* C (Fd-3m), Pt on C's site, charge +1, spin 1/2, about C3v symmetry, nucleus: C with 4 C at 1.50 to 1.56 Å and 1 Pt at 2.52 Å, 1.5 Å from the atom with the most spin, mean of 3 alike: PBEsol on HSE06 geometries isotropic ¹³C hyperfine coupling a -11.9 MHz, axial ¹³C hyperfine coupling b (A∥ = a + 2b) 1.01 MHz, net spin on the atom (in its Voronoi cell) 0.007 electrons
* polar Pca2₁ ZrO2 containing Er on 6.25% of cation sites together with compensating O-site vacancies on 1.56% of O sites, (111)-oriented film at +2% epitaxial strain, biaxial, one Zr30Er2O63 special quasirandom structure, uniform switching in which polar layers become spacers and vice versa: LDA (remark: the same calculation in r2SCAN+rVV10 missed its lab check; real films switch at far lower fields) intrinsic coercive field from the path's steepest slope (forward) 4.9 MV/cm, intrinsic coercive field from the path's steepest slope (backward) 4.6 MV/cm
* hydroxylated rutile SnO2(110), with 4.7 terminal OH and 4.7 bridging OH per nm², ordered monolayer of the aminosilane C10H17NSi (O-H* + R-SiMe2(NMe2) → O-SiMe2R* + HNMe2, R = phenyl), coverage 2.33 molecules nm⁻², 1 per surface cell: rev-vdW-DF2 (remark: sensitive to the slab's thickness) mean number of bonds to the surface 1 per molecule, bond length from the molecule's Si to the surface's O 1.69 Å
* β-Si3N4(0001) slab with 6.0 F and 6.0 NH per nm² on its surface, N atom (in C6H18N3Zr; bonded to 2 C and Zr; one of 3 alike) of reacted Zr(NMe2)4 (split into C6H18FN3Zr (with F from the slab, with no bond to the surface) and C2H6N (on Si)), adsorbed at a surface density of 0.67 × 10¹⁴ per cm²: r²SCAN ΔSCF on r²SCAN+rVV10 geometries (remark: its lab check passed, but had no case like this; other products may be lower) core-level N 1s binding energy (from the vacuum level of the adsorbate-free surface, calibrated to one measured line) 403.27 eV, core-level N 1s binding-energy shift (relative to the substrate's own line) 0.56 eV, initial-state part of the N 1s shift (relative to the substrate's own line) 0.32 eV, final-state (screening) part of the N 1s shift (relative to the substrate's own line) 0.24 eV
* 2×1 reconstruction of clean Si0.25Ge0.75(001), band of the antisymmetric deformation of CH3 bonded to Si (2 modes per cell) at the reacting site after the step SiH3CH3(g) → SiH2CH3* + H* (at the two atoms of one dimer (bare Si and bare Si)), 2.5 nm² supercell: rev-vdW-DF2 (remark: not checked against measurements; the product may have lower forms) infrared intensity (per cell, field normal to the surface) 4.1 km/mol
* HBr adsorbed on Mo/Si-terminated tetragonal MoSi2(110): rev-vdW-DF2 zero-point energy change on adsorption 0.03 eV, net Bader charge on the adsorbate 0.00 e, work function change on adsorption (one adsorbate per 1.25 nm²) -0.31 eV, highest harmonic wavenumber of the adsorbate 2261 cm-1
* the aqueous cleavage of the Si-Ge bond of SiH3-GeH3 (a cluster model of SiGe) by F⁻ with NH4⁺, 3 further explicit waters, etchant at 1 mol/L, its parts already together, associative path: LC-ωPBE-D3(BJ)/SMD//B3LYP-D4 (remark: this method missed its lab check; no saddle was found, so a constrained structure stands in for it) Gibbs energy of the second transition state relative to the separated reactants (Si-Ge breaks, 25 °C) 86.7 kJ/mol, Gibbs energy of the third transition state relative to the separated reactants (Si-O forms, 25 °C) 91.6 kJ/mol
* Ru (P6_3/mmc, No. 194), periodically ordered alloy containing 1 Ag_Ru per 16 Ru lattice sites, electrically neutral P-6m2 cell of Ru15Ag, tensile test along [0001], fully relaxed apart from the imposed strain: PBEsol (remark: not checked against measurements; earlier instabilities weren't tested; the pure host has one before its peak) ideal tensile strength (first peak of the true stress) 34.7 GPa, engineering tensile strain at the peak stress 15 %, change in the ideal tensile strength from the pure host's -27.2 %
* clean Ge(100)-p(2×2) with buckled dimers, band of the skeletal bend at Ge bonded to three Ge and N (mixed with the motion of the slab's own bonds; skeletal bend at N bonded to two C and Ge; one mode per cell) at the reacting site after the step Hf(NMe2)4 → Hf(NMe2)3* + NMe2*, 1.3 nm² supercell: r²SCAN+rVV10 (remark: the product may have lower forms) harmonic wavenumber 305 cm-1, harmonic wavenumber with D in place of H 284 cm-1
* ordered Hf0.5Zr0.5O2 (Pc, No. 7), Y-vacancy pair (Y_Zr–V_O), O site, CN = 1 Hf + 2 Zr, ⟨d⟩ = 2.11 Å, M = 1 μB (q = -2) and 0 μB (q = -3): r²SCAN (remark: one charge is never the lowest (negative U); the pair isn't bound at some charges; such values missed their lab check) relaxation energy (charge -2, from the geometry of charge -3) 0.85 eV, Huang Rhys factor (charge -2, from the geometry of charge -3) 34, effective phonon energy (charge -2, along the -2/-3 configuration coordinate) 18 meV, relaxation energy (charge -3, from the geometry of charge -2) 0.64 eV, Huang Rhys factor (charge -3, from the geometry of charge -2) 23, effective phonon energy (charge -3, along the -2/-3 configuration coordinate) 18 meV
* non-crystalline In–Ga–Zn oxide with [In]:[Ga]:[Zn] = 1:3:2, O atom (bonded to 3 Ga; 3.54 Å from the defect) at an O vacancy (charge +2; the missing O was bonded to 2 Ga and 1 Zn; nearest metals Ga at 1.9 Å, Zn at 2.1 Å, Ga at 2.6 Å, Ga at 3.2 Å and Zn at 3.3 Å): HSE06 on r²SCAN geometries (remark: such values missed their lab check; a learned potential made the glass) quadrupole coupling C_Q of ¹⁷O 4.81 MHz
* clean monoclinic ZrO2(-111) slab, O atom (bonded to C; 5.3 Å above the adsorbate-free surface's top heavy atom) of intact adsorbed W(CO)6, adsorbed at a surface density of 0.75 × 10¹⁴ per cm²: r²SCAN+rVV10 bond length O-C 1.15 Å